Computed values

rutile stannic oxide, substitutional Ni impurity at the Sn site (Ni$_{Sn}$), charge +1, spin 1/2, about C2v symmetry, nucleus: Ni with 6 O at 1.85 to 1.93 Å, part of the defect, 1.93 Å from the atom with the most spin
functional: DD-PBE0 on HSE06 geometries
remark: transition-metal guests' couplings missed their lab check
isotropic ⁶¹Ni hyperfine interaction: 14.4 MHz
⁶¹Ni anisotropic hyperfine interaction constant b (A$_∥$ = a + 2b): 1.72 MHz